Simulation summary

Sn3Pt3Zr2Hf [Amm2]
functional: r2SCAN+rVV10
remark: doubtful: it includes the strain energy of another functional's geometry
ΔHf: -0.9 eV atom⁻¹